r2SCAN meta-GGA predicts that Sc7Cl10 (C2/m) has a heat of formation of -1.98 eV/atom.
DFT (PBE) gives UTiSb (P4/nmm) a heat of formation of -0.17 eV/atom.
In the lab, NaFeO2 (Pna21) shows a formation enthalpy of -698.3 kJ/mol (orthorhombic, 298 K). HSE06 hybrid DFT predicts that NaFeO2 (Pna21) has a heat of formation of -1.80 eV/atom.
As measured, TlI (Cmcm) has a formation enthalpy of -0.6416 eV/atom (298 K). r2SCAN meta-GGA gives CsCl-type TlI a heat of formation of -0.74 eV/atom.
DFT (PBE) predicts that Y3TlN (Pm-3m) has a heat of formation of -0.97 eV/atom.
r²SCAN+rVV10 gives Bi4Te3Se3 (R-3m) a heat of formation of -0.37 eV/atom.
r2SCAN meta-GGA gives AgAsI2F6 (P2/m) a heat of formation of -1.66 eV/atom.
DFT (PBE) predicts that LiYGa (P-62m) has a heat of formation of -0.43 eV/atom.
r²SCAN+U gives ordered K0.5Li0.5MnSi2O6 (C2/m) a heat of formation of -2.76 eV/atom.
When MnS (green, I, Fm-3m) is measured, the formation enthalpy is -48.8 kcal/mol. r2SCAN meta-GGA gives MnS (Pm-3m) a heat of formation of -0.54 eV/atom.
DFT (PBE) gives KCrTe2 (P-3m1) a heat of formation of -0.56 eV/atom.
DFT (PBE) gives KMnZrF7 (Cmcm) a heat of formation of -3.18 eV/atom.
r2SCAN meta-GGA predicts that Mn3FeH (P4/mmm) has a heat of formation of 0.03 eV/atom.
r2SCAN meta-GGA gives SrMn2H6 (P6/mmm) a heat of formation of -0.32 eV/atom.
r2SCAN meta-GGA predicts that KCuS2 (Cmcm) (without spin polarization) has a heat of formation of -0.67 eV/atom.
DFT (PBE) predicts that LuBiO4 (C2/c) has a heat of formation of -1.95 eV/atom.
r2SCAN meta-GGA predicts that Cu2ZnSiS4 (Pmn21) has a heat of formation of -0.68 eV/atom.
r2SCAN meta-GGA predicts that Cs4Na2Ir2O9 (Fmmm) has a heat of formation of -1.21 eV/atom.
r2SCAN meta-GGA predicts that PbTh2O4F2 (P-3m1) has a heat of formation of -3.59 eV/atom.
In experiments on TiCl3 (phase not stated), the formation enthalpy is -172.3 kcal/mol, or -1.868 eV/atom (298 K, reduction equilibria). r²SCAN+rVV10 gives TiCl3 (P-1) a heat of formation of -1.90 eV/atom.
r²SCAN+rVV10 predicts that BaPb2(CO3)2F2 (R-3m) has a heat of formation of -2.18 eV/atom.
r2SCAN meta-GGA predicts that MnMoF6 (R-3) has a heat of formation of -2.79 eV/atom.
Measurements on CsH (rock-salt, Fm-3m) find a formation enthalpy of -54.2 kJ/mol, or -0.281 eV/atom (298 K). r2SCAN meta-GGA gives CsH (P63/mmc) a heat of formation of -0.22 eV/atom.
Experimentally, NaNO2 (Imm2) has a formation enthalpy of -358.65 kJ/mol (298 K). r²SCAN+rVV10 gives ferroelectric NaNO2 a heat of formation of -0.98 eV/atom.